DFT results

Q: What does r2SCAN give for an O atom (bonded to 1 Ga and 3 Zn; 3.86 Å from the defect) at interstitial H (charge -1; as H on metal; nearest metals Zn at 1.8 Å, In at 1.9 Å, Zn at 2.7 Å, Ga at 2.7 Å and In at 2.8 Å) in low-density amorphous structure of InGaZnO₄ at 5.24 grams per cubic centimetre (remark: not checked against measurements; a learned potential made the glass; usually not the lowest form at this charge; includes a lasting rearrangement of the glass; without the cell's charged background, about 0.2 eV higher per unit of positive charge; with the core hole its sign may differ)?
A: The initial-state O 1s binding-energy shift (relative to its element's mean in the defect-free film) is -0.07 eV and the initial-state O 1s binding-energy shift (relative to the same atom without the defect) is -0.08 eV.